DFT results

Calculations on bismuth indate (R3c) with rSCAN yield a calculated band gap of 3.52 eV.
Calculations on Ag5AlF8 (C2/m) with M06-SX yield a calculated band gap of 2.74 eV.
In experiments on unstrained Ru (hexagonal, P63/mmc), the band gap is 0 eV (a metal, no gap). Calculations on hexagonal close-packed ruthenium (+2% uniaxial strain along [1-100], other dimensions held) with hybrid DFT (HSE06) yield a calculated band gap of 0.00 eV.
In experiments on unstrained Ga2O3 (α, corundum, R-3c), the band gap is 5.1 eV. Calculations on alpha-gallium oxide (-1.2% biaxial strain in the (10-10) plane) with DFT-PBEsol yield a calculated band gap of 2.82 eV.